DFT-PBEsol gives LaNi2P2 [I4/mmm] an ω_log of 16.7 meV and a λ⟨ω²⟩ of 159 meV².